PBEsol on HSE06 geometries gives Fe at the Si position in low quartz (silica) (defect charge -1, electron spin 5/2, point symmetry ~C2) an integrated spin density summed over all Fe sites of 4.01 electrons, an integrated spin density summed over all O sites of 0.91 electrons and an integrated spin density summed over all Si sites of 0.08 electrons.
r2SCAN+rVV10 gives MoOCl4 on the TiN(111) surface passivated by a complete layer of NH where the next N layer would be (1.08 intact molecules per nm²) (remark: an idealized termination) a surface deformation energy of 0.11 eV, an adsorbate strain energy (distortion/interaction analysis) of 0.22 eV, an interaction term of the adsorption energy, with adsorbate and surface in their deformed geometries of -3.21 eV, a non-local van der Waals contribution to the adsorption energy of -0.48 eV, a ΔE_ZPE on adsorption of 0.00 eV and a highest harmonic vibrational frequency of the adsorbate of 1066 cm-1.